methylated amorphous SiO2 (a model of SiOCH), with 2.8 Si-CH3 and 1.4 OH per nm², reaction OH* + Si(nBu)(OH)3 → C4H11O3Si* + H2O (Si(nBu)(OH)3 = butyltrihydroxysilane), 1.45 nm² cell, gas at 10 Pa / transition-state theory on HSE06-D3(BJ)//r2SCAN+rVV10 (remark: r2SCAN+rVV10 missed its lab check on sticking probabilities; one patch of a glass that a learned potential made; the slab may have a lower form) / log10 of the net rate per site in s⁻¹, ignoring competing reactions (150 °C) -7.6 / log10 of the net rate per site in s⁻¹, ignoring competing reactions (250 °C) -6.9 / log10 of the net rate per site in s⁻¹, ignoring competing reactions (350 °C) -6.4 / log10 of the net rate per site in s⁻¹, ignoring competing reactions (450 °C) -6.0
bare TiN(100) slab, tricarbonyl(trimethylenemethane)ruthenium adsorbed on a full inhibitor layer of benzaldehyde (bound by benzaldehyde → benzaldehyde*; 2.2 per nm²), less one molecule per cell,, in-plane cell area 1.78 nm² / rev-vdW-DF2//r2SCAN+rVV10 (remark: not checked against measurements) / molecular adsorption energy (negative if bound) -0.75 eV
amorphous HfO2 surface with an OH density of 6.7 nm⁻², bis(cyclopentadienyl)cobalt adsorbed, in-plane cell area 1.19 nm² / r2SCAN+rVV10 (remark: one patch of a glass that a learned potential made) / change in the cell's dipole moment on adsorption (positive if its positive end points outward) 0.04 e Å / zero-point correction to the adsorption energy 0.05 eV / harmonic entropy of adsorption (250 °C, 1 bar) -171 J/(mol K)
bare Cu(111), tricarbonyl(trimethylenemethane)ruthenium adsorbed on a full inhibitor layer of thiophene (bound by thiophene → C4H3S* + ½ H2; 4.7 per nm²), less one molecule per cell,, 1.48 nm² cell / r2SCAN+rVV10 (remark: not checked against measurements; the inhibitors move aside, over an unknown barrier) / molecular adsorption energy (negative if bound) -0.55 eV